| compound | symmetry | case | method | remark | result |
|---|---|---|---|---|---|
| amorphous In-Zn mixed oxide with a molar In-to-Zn ratio of 1:1 | - | O atom (bonded to 2 In and 2 Zn; 3.35 Å from the defect) at interstitial H (charge -1; as a hydroxyl; nearest metals In at 2.6 Å, Zn at 2.6 Å, In at 2.6 Å, Zn at 2.7 Å and In at 2.9 Å) | LAK on r²SCAN geometries | such values missed their lab check; a learned potential made the glass; it may ionize in a larger cell; metals trap two of the electrons, and in HSE06 such forms are almost never as stable as charge +1; the sign means little, as η is near 1 | quadrupole coupling C_Q of ¹⁷O -1.16 MHz |
| melt-quenched amorphous InGaZnO4 (quench rate 270 K/ps) | - | In atom (bonded to 5 O and 1 H; to 6 O without the defect; 2.05 Å from the defect) at an O vacancy holding two H (charge +2; as one H on metal and a hydroxyl; the missing O was bonded to 1 In, 1 Ga and 2 Zn; nearest metals Ga at 1.8 Å, In at 2.1 Å, Zn at 2.4 Å, Zn at 2.5 Å and In at 3.5 Å) | HSE06 on r²SCAN geometries | such values missed their lab check, which had only other elements; a learned potential made the glass | quadrupole coupling C_Q of ¹¹⁵In -83 MHz |
| monoclinic HfO2 | P2_1/c, monoclinic | v_O–v_O center, ground-state configuration in each charge state | hybrid DFT (HSE06) | the pair may not be bound; not checked against measurements | slope of the formation energy with tensile biaxial strain in the (001) plane (charge +4, Fermi level at the valence band top) 52 meV/%; slope of the formation energy with tensile strain under uniaxial stress along [100] (charge +4, Fermi level at the valence band top) 68 meV/% |
| Os2Al3 | I4/mmm, tetragonal | complex of one Os atom on an Al site and one Al vacancy | DFT (r2SCAN) | not checked against measurements; its lowest form is Os vacancy plus 2 × Os on Al's site; uses lower magnetic states in which it wasn't relaxed | binding energy (positive if they attract) (Os vacancy and 2 × Os on Al's site) 1.25 eV |
| HfIr3B4 | P6_3/m, hexagonal | cell and coordinates from the r²SCAN meta-GGA | LAK + Boltzmann transport with a constant mean free path | the same calculation in r2SCAN missed its lab check; so anisotropic that a polycrystal's value can lie far from the mean | apparent carrier density from the size of the mean Hall coefficient at 295 K 1.40 ×10²² cm⁻³; Hall mobility at 295 K per nm of mean free path 2.18 cm²/(V s) |
| alpha-GaN | - | F_N–F_N center, ground-state configuration in each charge state | hybrid DFT (HSE06) | not checked against measurements | lowest principal value of the elastic dipole (positive if it expands the crystal) (charge +2, Fermi level at the valence band top) 7.2 eV; middle principal value of the elastic dipole (positive if it expands the crystal) (charge +2, Fermi level at the valence band top) 12.7 eV; highest principal value of the elastic dipole (positive if it expands the crystal) (charge +2, Fermi level at the valence band top) 23.8 eV |
| cyclo[C(O)CH2CHCHCHCHCH2CH]_ad + O_ad → cyclo[C(O)CH2CHCHCHCHCHCH]_ad + OH_ad on the (111) surface of Cu | - | - | rev-vdW-DF2 | - | C-H distance in the transition state (breaking bond) 1.31 Å; H-O distance in the transition state (forming bond) 1.35 Å; magnitude of the transition state's imaginary frequency (rigid slab) 1220 cm-1; net Bader charge on the adsorbate in the transition state -1.41 e; zero-point correction to the forward barrier -0.15 eV |
| monoclinic ZrO2(-111), hydroxylated (4.5 bridging OH per nm²) | - | reaction O-H* + Ru(EtCp)2 → O-Ru(EtCp)* + EtCpH (Ru(EtCp)2 = bis(ethylcyclopentadienyl)ruthenium) at a full inhibitor layer of trimethoxy(propyl)silane (bound by Si(nPr)(OMe)3 + H* → SiC5H13O2* + CH4O; 2.3 per nm²), surface cell area 1.33 nm², p = 10 Pa | transition-state theory on HSE06-D3(BJ)//r²SCAN+rVV10 | not checked against measurements; from a constrained structure, not a true saddle; the final products' energy is unknown; with estimated vibrations | log10 of the net rate per site in s⁻¹, ignoring competing reactions (150 °C) -50.4; log10 of the net rate per site in s⁻¹, ignoring competing reactions (250 °C) -41.1; log10 of the net rate per site in s⁻¹, ignoring competing reactions (350 °C) -34.8 |